DFT results

| formula | space group | case | functional | remark | mean density of states in a window of roughly ±0.4 eV centred on E_F [states/eV per atom] |
|---|---|---|---|---|---|
| Pd₃S | #63 | Sb_Pd center (10-fold site), 2.08% Sb doping | r2SCAN+SOC | doubtful: the average over energy may be far from the value at the Fermi level itself, and can even change the other way | 0.503 |